Calculated properties

compound & symmetry & case & method & remark & formation energy [eV] \\
\hline
Al$_2$In$_5$N$_2$P$_5$ & Imm2, no. 44 & neutral P vacancy (site 5 of 5), 28-atom supercell, referenced to the pure elements & LDA & doubtful: it includes the strain energy of another functional's geometry & 2.2 \\